Simulation summary

r²SCAN+U gives an O6Pt2Ti(12-31) slab (P321) (remark: may be polar) a surface energy σ of 1.8 J/m2.
DFT-r2SCAN predicts that a Bi3In4(310) slab (I-43d) has a surface energy σ of 0.3 J/m2.
r²SCAN+rVV10 gives an ordered SbBr2.5Cl0.5(001) slab (P1) a surface energy σ of 0.1 J/m2.
DFT-r2SCAN gives an Al2MgNb4O10(130) slab (Pnnm) a surface energy σ of 1.9 J/m2.
DFT-r2SCAN predicts that an InLuRh2(111) slab (Fm-3m) has a surface energy σ of 1.9 J/m2.
DFT-r2SCAN gives an AgIr3O8(100) slab (Cmmm) a surface energy σ of 1.0 J/m2.
DFT-PBEsol predicts that an AsMo2Si(11-22) slab (P-6m2) has a surface energy σ of 2.4 J/m2.
r²SCAN+rVV10 predicts that a β-bismuth monoiodide(40-1) slab (C2/m) has a surface energy σ of 0.2 J/m2.
DFT-r2SCAN gives an AsCaO6P(11-22) slab (P-6c2) a surface energy σ of 0.9 J/m2.
r²SCAN+rVV10 predicts that a (10-10) slab of Cs2S2O6 (cesium dithionate) (P63mc) (remark: may be polar) has a surface energy σ of 0.7 J/m2.
r²SCAN+rVV10 gives a CaS4Sn2(110) slab (Cmmm) (remark: perhaps lowered by a distortion) a surface energy σ of 0.3 J/m2.
DFT-r2SCAN predicts that a Cu2In3Pt3(100) slab (Cmcm) has a surface energy σ of 1.2 J/m2.
DFT-r2SCAN gives a B12C2Zn(112) slab (Imma) a surface energy σ of 2.5 J/m2.
DFT-r2SCAN gives an Al2Co4MnSc(01-18) slab (R-3m) a surface energy σ of 2.1 J/m2.
DFT-r2SCAN gives a B4MgNb(112) slab (Pmma) a surface energy σ of 2.5 J/m2.
DFT-r2SCAN predicts that the (331) surface of LiZnP (F-43m) has a surface energy σ of 0.7 J/m2.
DFT-r2SCAN predicts that an ordered LaGa0.5Al0.5O3(02-21) slab (R-3) has a surface energy σ of 1.5 J/m2.
DFT-r2SCAN gives the (310) surface of Pt3Bi2S2 (I213) a surface energy σ of 0.7 J/m2.
r²SCAN+rVV10 predicts that an InS2TaTl2(0001) slab (R3m) has a surface energy σ of 0.4 J/m2.
DFT-r2SCAN gives a Ge3Nb13(201) slab (Fm-3) a surface energy σ of 2.3 J/m2.
DFT-r2SCAN predicts that the (010) surface of SrNb2O4 (Pbcm) has a surface energy σ of 1.2 J/m2.
DFT-r2SCAN predicts that a BeO4SiZn(10-11) slab (R-3) has a surface energy σ of 1.1 J/m2.
DFT-r2SCAN predicts that a HgRa(150) slab (Cmcm) has a surface energy σ of 0.4 J/m2.
DFT-r2SCAN predicts that a cadmium germanium phosphide chalcopyrite(102) slab has a surface energy σ of 0.7 J/m2.
r²SCAN+rVV10 predicts that the (011) surface of Sn4Si2TeSe2S5 (P1) has a surface energy σ of 0.3 J/m2.
r²SCAN+rVV10 gives the (201) surface of BeSiS3 (P42/mnm) a surface energy σ of 0.5 J/m2.
DFT-r2SCAN gives a (100) slab of PoO2 (polonium dioxide) (Pa-3) (remark: perhaps lowered by a distortion) a surface energy σ of 0.5 J/m2.
DFT-r2SCAN gives an AlC3Y3(100) slab (Pnma) a surface energy σ of 1.1 J/m2.
DFT-r2SCAN gives an AgGe2P3(110) slab (Cmc21) a surface energy σ of 0.5 J/m2.
DFT-r2SCAN predicts that an Ir2Ni2Os(011) slab (C2/m) (ISPIN = 1) has a surface energy σ of 2.9 J/m2.
DFT-r2SCAN predicts that a N10Sc7TaTi2(0001) slab (P63/mmc) has a surface energy σ of 3.3 J/m2.
r²SCAN+rVV10 predicts that the (001) surface of PdSi4O9N2 (P-1) (remark: may be polar) has a surface energy σ of 1.6 J/m2.